Simulation summary

Compound; System; Theory; Remark; Result
InAs (F-43m) with Sn on 6.25% of the As sites (1.1×10²¹ cm⁻³); periodic array of neutral dopants, at the undoped r2SCAN+rVV10 lattice, no spin-orbit coupling; HSE06 on r2SCAN geometries; not checked against measurements; hole–dopant scattering potential (rms matrix element × cell volume) for states 0.73 Å⁻¹ apart and 0.26 eV from the band edge 200 eV Å³
Mg-substituted GaP (F-43m, 1.56% Mg occupancy on the Ga site, 3.9×10²⁰ cm⁻³); neutral dopants arranged periodically, fixed undoped r2SCAN cell, without spin-orbit interaction; r2SCAN; not checked against measurements; hole–dopant scattering potential (rms matrix element × cell volume) for states 0.50 Å⁻¹ apart and 0.20 eV from the band edge 33 eV Å³
C-substituted GaSb (F-43m, 3.12% C occupancy on the Sb site, 5.5×10²⁰ cm⁻³); ordered doping with neutral centers, lattice parameters constrained to undoped r2SCAN+rVV10 values, excluding spin-orbit coupling; r2SCAN; not checked against measurements; hole–dopant scattering potential (rms matrix element × cell volume) for states 0.52 Å⁻¹ apart and 0.30 eV from the band edge 94 eV Å³
Zn-substituted AlAs (F-43m, 1.56% Zn occupancy on the Al site, 3.4×10²⁰ cm⁻³); neutral dopants arranged periodically, fixed undoped r2SCAN cell, without spin-orbit interaction; r2SCAN; not checked against measurements; hole–dopant scattering potential (rms matrix element × cell volume) for states 0.48 Å⁻¹ apart and 0.13 eV from the band edge 50 eV Å³
Na-substituted ZnTe (F-43m, 1.56% Na occupancy on the Zn site, 2.8×10²⁰ cm⁻³); ordered doping with neutral centers, lattice parameters constrained to undoped r2SCAN+rVV10 values, excluding spin-orbit coupling; LAK on r2SCAN geometries; not checked against measurements; hole–dopant scattering potential (rms matrix element × cell volume) for states 0.45 Å⁻¹ apart and 0.14 eV from the band edge 25 eV Å³